We ran PBEsol on trigonal HfN₃TiZr in P3m1 and found that its a is 3.137 Å and its unit-cell edge length c is 7.636 Å.
When a (110) thin film of SeZn (about 12 Å thick) is calculated with PBE, the a is 4.050 Å, the lattice constant b is 5.727 Å, the mean nearest-neighbor separation is 2.441 Å and the vertical height h between the lowest and highest atoms is 10.48 Å.
We ran PBEsol on a Si substitutional on Ga (SiGa) in rhombohedral ordered Al₀.₆Ga₀.₄N in R3̄m (25% Si) and found that its a is 2.880 Å, its unit-cell edge length c is 36.76 Å, its mean dopant–neighbour distance over the 6 closest atoms is 1.978 Å and its lattice volume change on a per-atom basis is 1.301 %.
When wurtzite MgO in P6₃mc (under +2.25% of biaxial strain in the (0001) plane) is calculated with PBE, the a is 3.386 Å and the unit-cell edge length c is 4.854 Å.
We ran PBE on an Al substitutional on Si (AlSi) (site 2 of 2) in tetragonal ordered Ge₀.₅Si₂.₅N₄ in I4̄ (1 in 10) and found that its a is 6.577 Å, its unit-cell edge length c is 6.662 Å, its mean dopant–neighbour distance over the 4 closest atoms is 1.896 Å and its lattice volume change on a per-atom basis is 1.474 %.
When monoclinic Al₃As₂Ga₂P₃ in Cm is calculated with PBEsol, the a is 12.99 Å, the lattice constant b is 3.922 Å, the unit-cell edge length c is 9.597 Å, the ρ is 3.614 g cm⁻³, the mean nearest-neighbor separation is 2.380 Å and the cell angle beta (conventional cell) is 119.5 °.
When W substituting for Ti in HfTiN2 in P4/mmm (1 in 8) is calculated with r²SCAN, the a is 3.112 Å, the unit-cell edge length c is 4.396 Å, the mean dopant–neighbour distance over the 6 closest atoms is 2.246 Å and the lattice volume change on a per-atom basis is 0.104 %.
We ran PBEsol on a Ni substitutional on Cu (NiCu) in hexagonal Co₅Cu in P6̄2m (16.7% Ni) and found that its a is 4.261 Å, its unit-cell edge length c is 3.996 Å, its mean dopant–neighbour distance over the 12 closest atoms is 2.445 Å and its lattice volume change on a per-atom basis is -0.199 %.
When rhombohedral CGeSn₂ in R3m is calculated with PBEsol, the a is 3.900 Å, the unit-cell edge length c is 19.84 Å, the ρ is 6.139 g cm⁻³, the mean nearest-neighbor separation is 2.316 Å and the separation of the closest pair of atoms is 2.196 Å.
When an As substitutional on Se (AsSe) (site 5 of 8) in monoclinic ordered Hg₀.₃₇₅Zn₀.₆₂₅Se in Pm (6.25% As) is calculated with PBE, the a is 7.287 Å, the lattice constant b is 4.141 Å, the unit-cell edge length c is 14.01 Å, the mean dopant–neighbour distance over the 4 closest atoms is 2.501 Å and the lattice volume change on a per-atom basis is -0.346 %.
When hexagonal Ba₂Cu₂PSb in P6̄m2 is calculated with PBEsol, the a is 4.348 Å and the unit-cell edge length c is 9.385 Å.
When a Sb substitutional on Se (SbSe) in β-AgBiSe₂ (12.5% Sb) is calculated with PBEsol, the a is 4.147 Å, the unit-cell edge length c is 19.42 Å, the mean dopant–neighbour distance over the 6 closest atoms is 2.936 Å and the lattice volume change on a per-atom basis is 1.408 %.
When monoclinic S₂Se₂SnZr in Pm is calculated with PBE+D3(BJ), the a is 5.955 Å, the lattice constant b is 3.685 Å and the unit-cell edge length c is 6.578 Å.
When Si2CGe in P3m1 is calculated with PBEsol, the a is 3.439 Å, the unit-cell edge length c is 11.77 Å, the ρ is 3.880 g cm⁻³, the mean nearest-neighbor separation is 2.057 Å and the separation of the closest pair of atoms is 1.898 Å.
We ran LDA on an As substitutional on Se (AsSe) in cubic PdSe₂ in Pa3̄ (6.25% As) and found that its a is 6.099 Å, its mean dopant–neighbour distance over the 4 closest atoms is 2.495 Å and its lattice volume change on a per-atom basis is -0.202 %.
We ran PBEsol on orthorhombic O₅SnW in Pmc2₁ and found that its a is 3.759 Å, its lattice constant b is 7.682 Å and its unit-cell edge length c is 6.390 Å.